Computed values

TiAl2 (I41/amd), Ni substituting for Al (next to 8 Al and 4 Ti), 1 in 16 by SOGGA => substitution energy E_sub -0.08 eV
Cr5Mn3W4Ge2Si2 (Fmm2) by HSEsol => N(E) within ~0.4 eV of EF 0.377 states/eV per atom, spin polarisation near the Fermi level 10.07 %, maximum local spin moment 3.456 μB
Pd5Se2 (C2/c), (001) surface, 13.6 Å film by HSE06 hybrid DFT => theoretical bandgap 0.00 eV
AlCoBe4 (F-43m), neutral V_Co, 48-atom simulation cell by DFT (PBEsol) (remark: doubtful: the moment doesn't fit the electron count, so bands are partly filled on this k-mesh) => net spin magnetization integrated over the cell 0.551 μB, maximum local spin moment 0.073 μB
FeAl3Si2 (Pbcn), Zn substituting for Si, 1 in 8 by PET-OMat-S (machine-learned potential) => substitution energy E_sub 0.47 eV
PdIn2 (Fddd), (010) surface, 9.8 Å film by r2SCAN+SOC (remark: doubtful: it includes the strain energy of another functional's geometry) => E_surf 0.78 J m⁻²
BiY4As2Se (P2/m), Ta_Y (next to 3 As, 2 Bi and 1 Se), 1 out of 16 by N12 => N(E) within ~0.4 eV of EF 0.330 states/eV per atom
Cr2Ba3O8 (R-3m), W_Cr, 1 out of 4 by DFT-LDA (remark: doubtful: it includes the strain energy of another functional's geometry) => substitution energy E_sub -0.07 eV
(100) Au3Zr surface (Pmmn), 12.0 Å thick film by HSE06 hybrid DFT => N(E) within ~0.2 eV of EF 0.470 states/eV per atom
Bi2FeAlO6 (R-3), neutral Fe-on-Bi antisite, 40-atom cell, from the pure elements by r2SCAN+rVV10 (remark: not the ground state) => formation energy 0.59 eV
Mg2GeSi2O8 (C2/m) by MS1 (remark: doubtful: it includes the strain energy of another functional's geometry) => enthalpy of formation -2.55 eV/atom
(010) Zn2BeS3 surface (Imm2), 16.5 Å thick film by PET-OMAD-S+D3(BJ) (machine-learned potential) => E_surf 0.86 J m⁻²